Formula & Theory & Interfacial energy [J/m2] \\
\hline
CdS(000$\bar{1}$)–CoSi$_2$ interface & r2SCAN & 1.55 \\